Simulation summary

With hybrid DFT (HSE06), we obtain for Co2NiCu (P21/m) (remark: doubtful: it includes the strain energy of another functional's geometry) a formation energy from the elements of 0.04 eV per atom. With SCAN, we obtain for YGe (P63/mmc) (started as NiAs type) (remark: doubtful: it includes the strain energy of another functional's geometry) a formation energy from the elements of -0.64 eV per atom. Calculations on Ni7Ge (Fm-3m) with vdW-DF-C09 (remark: doubtful: it includes the strain energy of another functional's geometry) yield a formation energy from the elements of -0.13 eV per atom. Calculations on SrNi2GaAl (I-4m2) with DFT (PBEsol) yield a formation energy from the elements of -0.34 eV per atom. With DFT (r2SCAN), we obtain for YVS4 (I41/a) a formation energy from the elements of -1.35 eV per atom. With DFT (PBEsol), we obtain for Ag4InBi (F-43m) a formation energy from the elements of 0.01 eV per atom. With DFT (LDA), we obtain for IrCo5Al6 (Cmmm) (remark: doubtful: it includes the strain energy of another functional's geometry) a formation energy from the elements of -0.70 eV per atom. With TM, we obtain for In2Mg2O5 (P-3m1) (remark: doubtful: it includes the strain energy of another functional's geometry) a formation energy from the elements of -2.05 eV per atom. Calculations on C5H5N3S (P-1) with rVV10 yield a formation energy from the elements of -0.05 eV per atom. Calculations on In3Ga2P5 (C2) with DFT (LDA) (remark: doubtful: it includes the strain energy of another functional's geometry) yield a formation energy from the elements of -0.28 eV per atom. With PET-OMat-S (machine-learned potential), we obtain for SrMg5Se6 (C2/m) a formation energy from the elements of -1.33 eV per atom. Calculations on Ti4PdCu (P4/mmm) with DFT (r2SCAN) yield a formation energy from the elements of -0.29 eV per atom. With DFT (r2SCAN), we obtain for Mg3WCu12 (P4/mmm) a formation energy from the elements of 0.13 eV per atom. Calculations on BiCuO2 (R-3m) with MACE-MPA-0 (machine-learned potential) yield a formation energy from the elements of -1.00 eV per atom. With DFT (LDA), we obtain for CsNa2As (R3m) (remark: doubtful: it includes the strain energy of another functional's geometry) a formation energy from the elements of -0.37 eV per atom. Calculations on ZrTi5Sn2O (Cm) with SOGGA (remark: doubtful: it includes the strain energy of another functional's geometry) yield a formation energy from the elements of -0.96 eV per atom.